DFT results

PET-OMat-S (machine-learned potential) predicts that Cr2Cu5Ni in I4/mmm, No. 139 has a lowest zone-centre optic mode frequency (negative when imaginary) of 78.66 cm⁻¹.
optB88-vdW gives SrTlO6Br in P312, No. 149 a lowest zone-centre optic mode frequency (negative when imaginary) of -33.78 cm⁻¹.
SevenNet-0 (machine-learned potential) gives CaAuO2 in Cmmm, No. 65 a lowest zone-centre optic mode frequency (negative when imaginary) of 64.48 cm⁻¹.
GGA-PBEsol predicts that BaMgAg2Ta2O8 in P-3, No. 147 has a lowest zone-centre optic mode frequency (negative when imaginary) of -41.37 cm⁻¹, a one-third of the trace of the high-frequency dielectric tensor of 4.406, a mean long-wavelength refractive index of 2.099 and an optical birefringence (extraordinary minus ordinary) of 0.097.
MACE-MPA-0 (machine-learned potential) predicts that YMn2SnSi in I4mm, No. 107 (remark: not the ground state) has a lowest zone-centre optic mode frequency (negative when imaginary) of 107.5 cm⁻¹.
GGA-PBEsol gives V2GaB in P6_3/mmc, No. 194 a lowest zone-centre optic mode frequency (negative when imaginary) of 99.95 cm⁻¹.
PET-OMat-S (machine-learned potential) predicts that Hf2W in C2/m, No. 12 has a lowest zone-centre optic mode frequency (negative when imaginary) of 74.83 cm⁻¹.
GGA-PBEsol gives WAsS5 in C2/c, No. 15 a lowest zone-centre optic mode frequency (negative when imaginary) of 48.17 cm⁻¹.
PET-OMat-S (machine-learned potential) gives CoPb8 in P-62m a lowest zone-centre optic mode frequency (negative when imaginary) of 17.95 cm⁻¹.
GGA-PBEsol predicts that TaCuGa2 in P4/mmm, No. 123 has a lowest zone-centre optic mode frequency (negative when imaginary) of 115.1 cm⁻¹.
PET-OMAD-S+D3(BJ) (machine-learned potential) predicts that C32H16O6 in P2_1/c, No. 14 (at 2 GPa) has a lowest zone-centre optic mode frequency (negative when imaginary) of 20.72 cm⁻¹.
PET-OMat-S (machine-learned potential) predicts that Ni9ZnSn2 in P4/mmm, No. 123 has a lowest zone-centre optic mode frequency (negative when imaginary) of 89.94 cm⁻¹.
EAM (force field) predicts that TaAg5 in P-62m has a lowest zone-centre optic mode frequency (negative when imaginary) of 57.38 cm⁻¹.
PET-OMat-S (machine-learned potential) predicts that Fe6CoPtNi4 in Amm2, No. 38 has a lowest zone-centre optic mode frequency (negative when imaginary) of 88.69 cm⁻¹.
SevenNet-0 (machine-learned potential) predicts that TaW4V4 in I4/mmm, No. 139 has a lowest zone-centre optic mode frequency (negative when imaginary) of 67.14 cm⁻¹.
PET-MAD-S 1.6 (machine-learned potential) predicts that TiPd2Au4 in C2/m, No. 12 has a lowest zone-centre optic mode frequency (negative when imaginary) of 72.02 cm⁻¹.